Simulation summary

* amorphous phase of ZrSiO4, reaction Si-O + H2 → Si-H + H-O of one molecule with one Si-O bond, lowest found in a search over such bonds: rev-vdW-DF2 on r2SCAN+rVV10 geometries (remark: the same calculation in r2SCAN+rVV10 missed its lab check on reaction energies; a learned potential made the glass; the search is unsure in glasses with a metal) reaction energy ΔE referenced to the isolated molecule and the bare glass, negative if favorable 0.52 eV
* the reaction Mo(NH3)Cp2* → MoCp2* + NH3* on Mo/N-terminated β-Mo2N(001): optB88-vdW//rev-vdW-DF2 (remark: this method puts whole depositions too far uphill; an adsorbate's ring lies on the surface, and has nearly left its metal; the program warned about an electronic state) reaction energy E_rxn, non-interacting separate adsorbates -0.83 eV